We ran DFT-PBE on Mg5AlZn2 (Amm2, No. 38) (remark: doubtful: the cell and its end members may not have kept one structure) and found that its ΔE_mix vs. Amm2 Mg5Al3 and Amm2 Mg5Zn3 is 6.839 meV/atom.